Simulation summary

Ge$_3$Si$_3$N$_8$ in No. 5, [100] axis strained uniaxially by +2.4% by HSE06@PBE -> calculated band-gap energy 4.06 eV
Na2AuInP2 in P-4m2, on the lattice of Na2AgInP2 by HSE03 -> calculated band-gap energy 0.00 eV
GdGa$_2$AlO$_6$ in No. 146, [0001] axis strained uniaxially by +1.5% by HSE06 -> calculated band-gap energy 5.05 eV
WRe$_2$SnTe$_8$ in No. 6 by r2SCAN -> calculated band-gap energy 0.00 eV
HfZrSnS6 in P3m1, +2.25% biaxial strain in the (0001) plane by PBE+D3(BJ) -> calculated band-gap energy 0.81 eV
Mo$_4$SeS$_7$ in No. 8, +2.25% biaxial strain parallel to (001), zero out-of-plane strain by PBE+D3(BJ) -> calculated band-gap energy 0.82 eV
LiBiO$_3$ in No. 12 by PBEsol -> calculated band-gap energy 1.10 eV; vs lab value: LiBiO3 (Pccn): band gap 1.63 eV
Ba$_3$ZrTi$_2$O$_9$ in No. 123 by r2SCAN -> calculated band-gap energy 2.21 eV